Computed values

1. vacancy on the Pd sublattice at the Si-terminated (100) surface of MnP-type PdSi, ideal cut: PBEsol + transition-state theory with r2SCAN vibrations (remark: the same calculation in r2SCAN missed its lab check on pure metals' adatoms; its lowest form is Si vacancy plus Si on Pd's site; another, rearranged cut of this plane is lower; this ideal face wouldn't be stable in equilibrium) log10 of the surface-defect hopping diffusivity in cm²/s at 300 °C, parallel to [010] -11.6